Simulation summary

Crystal & Symmetry & Functional & Remark & Largest lasting moment of a d shell in the paramagnet [μB] & Largest instantaneous moment of a d shell [μB] \\
\hline
Sn$_2$CrTe$_2$F$_2$ & P$\bar{4}$m2 & PBEsol+DMFT & not the ground state & 4.240 & 4.346 \\